Calculated properties

tetragonal Sr$_{2}$TiRuO$_{6}$ [P4/mmm, No. 123], +3% shear strain between [100] and [001]
functional: MACE-MPA-0 (machine-learned potential)
elastic strain energy: 2.461 meV/atom
shear stress: 2.127 GPa

15R-zinc sulfide, +2.25% shear strain between [1-100] and [0001]
functional: Stillinger-Weber (force field)
elastic strain energy: 0.654 meV/atom
shear stress: 0.480 GPa

monoclinic MgCd$_{2}$ZnO$_{4}$ [Pm, No. 6], +5.4% shear strain between [100] and [010]
functional: DFT-PBEsol
elastic strain energy: 3.213 meV/atom
shear stress: 1.420 GPa

NiO [Fm-3m], -1% biaxial strain in the (001) plane
functional: MACE-MPA-0 (machine-learned potential)
remark: not the ground state
elastic strain energy: 2.385 meV/atom
average in-plane stress (σ$_{xx}$ + σ$_{yy}$)/2 (tensile > 0): -4.027 GPa

CuInAl4S8 [R3m], -1.5% biaxial strain in the (11-20) plane, other dimensions held
functional: SevenNet-0 (machine-learned potential)
elastic strain energy: 5.268 meV/atom
average in-plane stress (σ$_{xx}$ + σ$_{yy}$)/2 (tensile > 0): -3.095 GPa

rhombohedral NaNCO [R3m, No. 160], +1.6% uniaxial strain along [0001]
functional: PET-OMat-S (machine-learned potential)
elastic strain energy: 0.889 meV/atom
uniaxial stress (+ tensile, − compressive): 1.197 GPa

monoclinic ordered ZnSe$_{0.75}$Te$_{0.25}$ [Cm, No. 8], +1% uniaxial strain along [010]
functional: PET-OMAD-S (machine-learned potential)
elastic strain energy: 0.566 meV/atom
uniaxial stress (+ tensile, − compressive): 0.751 GPa

trigonal CdHgSSe [P3m1, No. 156], +1% biaxial strain in the (0001) plane
functional: Stillinger-Weber (force field)
elastic strain energy: 1.786 meV/atom
average in-plane stress (σ$_{xx}$ + σ$_{yy}$)/2 (tensile > 0): 1.069 GPa